Simulation summary

compound; symmetry; case; method; formation energy from the elements [eV atom⁻¹]
Gd2Sn1.5Ru0.5O7; Fd-3m; random alloy; r²SCAN; -2.69
Y₅Si₁.₅Sn₁.₅; P6₃/mcm; random-alloy phase; r²SCAN; -0.81
tetragonal ScCoC₂; P4/nmm; -; r²SCAN; -0.35
CaVₓMn₁₋ₓO₃ (x = 0.5); Pnma; random-alloy phase; r2SCAN+U; -2.75
Hf(S₁₋ₓOₓ)₂ (x = 0.128); P3̄m1; random-alloy phase; r2SCAN+rVV10; -2.02
ScGe₁₋ₓGaₓ (x = 0.767); Cmcm; random-alloy phase; r²SCAN; -0.74
GdₓBi₁₋ₓVO₄ (x = 0.125); I4₁/amd; random-alloy phase; r²SCAN; -2.26
Y3Cu4Si4; Immm; -; r²SCAN; -0.68